Simulation summary

## Sr2N2Se in I41/amd
HSE06 results
calculated Eg^dir: 1.77 eV

## Na2Zr2As2O in I4/mmm
r2SCAN results
magnetic moment per atom: 0.00 Bohr magnetons per atom

## titanium(III) oxide in Pbcn, u: 4.1, bands: r2scan, kelvin: 600
r²SCAN+DMFT on the frontier bands at 600 K with U = 4.1 eV, paramagnetic results
persistent local magnetic moment along one axis in the paramagnetic state (frontier-band DMFT): 0.9 μB

## thortveitite (scandium disilicate)
r2SCAN results
bulk elastic modulus: 173 GPa

## Sr4Ti4O11 in Amm2
r2SCAN results
volume: 12.6 Å^3/atom

## Nb6CrGa3N2 in R32, double counting: fixed, bands: r2scan, kelvin: 600
r²SCAN+DMFT at 600 K with a fixed double counting results
magnetic-ion character at the poorer band edge in DMFT, set to 0 if gapless or if a wide band determines the gap: 0.00 %

## magnesium selenide in P-43m
r²SCAN, harmonic results
lowest optical phonon frequency ω_opt(Γ) in r2SCAN (< 0 if imaginary): 80 1/cm
largest vibrational wavenumber at the Brillouin-zone centre (r2SCAN, LO shift omitted): 382 1/cm
r2SCAN minimum phonon frequency ω_min over cell-doubling modes (< 0 if imaginary): 27 1/cm
frequency of the leading phonon instability in r²SCAN (negative, 0 if no mode is unstable): 0 1/cm
maximum phonon wavenumber at the r2SCAN level: 382 1/cm
⟨ωph⟩ (r2SCAN): 191 1/cm

## CuNi2O4 in C2/c
HSE06 results
calculated band gap: 1.80 eV

## Al6Ge in P21/m
r2SCAN results
E_f: 0.03 eV/atom

## AgZn5C3 in P-1
r2SCAN results
volume: 13.6 Å^3/atom

## NdTi5Sb in P3m1
the learned potential PET-OMat, at its own relaxed structure and not DFT's results
MLIP-relaxed volume: 21.71 Å^3/atom
formation energy from a machine learning potential at its own optimized geometries: -0.283 eV/atom
ΔE_MLIP vs. competing phases (all phases MLIP-relaxed): 54 meV atom⁻¹

## MnBe3 in Pm-3m, double counting: fixed, bands: pbesol, kelvin: 600
PBEsol+DMFT at 600 K with a fixed double counting results
magnetic-ion character at the poorer band edge in DMFT, set to 0 if gapless or if a wide band determines the gap: 0.00 %
mean long-time local moment on manganese in dynamical mean-field theory: 0.89 μB

## LaPd6Si3 in P63/m
r2SCAN results
E_f: -0.79 eV/atom

## Ho2Fe2Si2C in C2/m
r2SCAN results
E_f: -0.63 eV/atom

## double perovskite Cs2InSbCl6(1 1 1)
r2SCAN results
ionisation energy: 4.68 eV

## Fe2AlVO6 in R3, transition: Curie
HSE06 fit to orders results
mean-field Curie temperature from HSE06 energy mapping: 476 K
Curie-Weiss temperature from HSE06 energy mapping: -210 K
HSE06 spin-wave bandwidth from exchange constants fitted to magnetic orderings: 156 meV
spin-wave stiffness D from HSE06 energy mapping: 137 meV Å²

## Sr2NiGa5Si in Cmcm
PBEsol results
density: 5.77 g/cm³
D(EF): 0.40 per eV per atom

## Sb2Te2S in R-3m
the RPA on formation and cohesion (on r²SCAN's orbitals) results
formation energy in the random phase approximation: -0.17 eV/atom
cohesive energy in the random-phase approximation: 2.70 eV/atom

## Mn2IrPt in P4/mmm, (212) surface
r2SCAN results
work function: 4.57 eV

## NbCr4Al7 in P4/mmm
r2SCAN results
volume: 14.9 Å^3/atom

## FeCuAsI in P21/c
r²SCAN+rVV10 results
E_f: -0.11 eV/atom

## MnAl2VSe5 in Pm
r2SCAN results
density: 4.43 g/cm³
E_hull (compound itself excluded from the hull): 27 meV atom⁻¹
E_coh: 4.08 eV/atom

## Sc5Hf5Si6 in Amm2
r2SCAN results
E_f: -0.79 eV/atom

## CoZn2In in Pmmm
r2SCAN results
volume: 17.3 Å^3/atom